Within r2SCAN+U+rVV10, CrInTeO6 [P-31c] is found to have an E_form of -1.79 eV/atom.